First-principles data

## Re at the coincidence boundary between Mo (110) and hexagonal wurtzite AlN (000-1) terminated by N, solute coverage 1 atom per 0.84 nm², 6:5 coincidence cell, 19.5° rotation, AlN strained 1.4% and -0.6%
RPBE results
remark: not checked against measurements; an idealized interface, with no sites tried inside the AlN
solute segregation energy to the lowest-energy site from a substitutional site in bulk Mo (negative if bound): -0.07 eV

## Mn at the Mo(110)/TaN(0001) coincidence interface with N-terminated WC-type TaN, Mo replaced by a solute atom 3.1 Å from the interface, coverage one solute per 1.05 nm², 15 and 14 surface cells matched, relative rotation 0.4°, TaN strained 1.4% and -0.7%
r²SCAN results
remark: not checked against measurements; an idealized interface, with no sites tried inside the TaN
impurity segregation energy with respect to the substitutional position in bulk Mo (negative = attractive): -0.14 eV

## solute Zr at the Mo(110)/bcc-Ta(110) CSL heterointerface, areal solute density 1/0.63 nm⁻², commensurate 9:8 surface cells, θ = 19.5°, ε(Ta) = 1.1%, 1.1%
RPBE results
remark: not checked against measurements; an idealized interface, with no sites tried inside the Ta; an atom of the conductor has entered the other material
solute segregation energy to the lowest-energy site from a substitutional site in bulk Mo (negative if bound): 0.14 eV

## Re solute at the CSL-matched Mo(110)‖Ti(0001) interface, most strongly compressed Mo site, area per solute 1.05 nm², surface cells matched 15:14, θ = 0.4°, ε(Ti) = 1.4% and -0.6%
r²SCAN results
remark: not checked against measurements; an idealized interface, with no sites tried inside the Ti; the partner has distorted; a lower, rearranged form isn't counted; may depend strongly on the coverage
impurity segregation energy with respect to the substitutional position in bulk Mo (negative = attractive): -0.09 eV

## Au at the Σ19 (116)[1-10] symmetric tilt grain boundary in bcc Mo, one solute atom per 0.61 nm²
RPBE results
remark: the same calculation in r2SCAN missed its lab check
solute segregation energy to the lowest-energy site from a substitutional site in bulk Mo (negative if bound): -1.30 eV

## Bi at the coincidence interface of Mo(110) with Ru(0001), substituting on the most compressed Mo site, one solute atom per 1.05 nm², matched at 15:16 surface cells, rotated by 24.7°, Ru strained by 3% and 0.9%
r²SCAN results
remark: not checked against measurements; an idealized interface, with no sites tried inside the Ru
impurity segregation energy with respect to the substitutional position in bulk Mo (negative = attractive): -0.54 eV